Calculated properties

Fe4Co2PdNi intermetallic in P4mm (+1% [110] uniaxial strain) was studied in GGA-PBEsol, where its average DOS within approximately ±0.2 eV of the Fermi level equals 0.964 states/eV per atom, its spin polarization near the Fermi level equals -69.30 % and its largest single-site spin moment (m_max) equals 2.830 μ_B.